Q: What does r²SCAN+rVV10 give for the reaction Hf-N + H2 → Hf-H + H-N of one molecule with one Hf-N bond in amorphous Hf2Si2O5N2 (at one 2.05 Å bond picked for a low transition state, with the attacked Hf bonded to 4 O and 1 N, and the leaving N to 1 Si and 2 Hf at angles of 99° and 122° to the bond, with the molecule beside it, before it reacts) (remark: a learned potential made the glass)?
A: The Hf(attacked)–N(leaving) distance is 2.08 Å, the separation between the Hf under attack and the incoming molecule's attacking H is 2.09 Å, the distance of the transferred hydrogen from the incoming molecule's attacking hydrogen is 0.77 Å and the distance between the leaving N and the transferred H is 1.99 Å.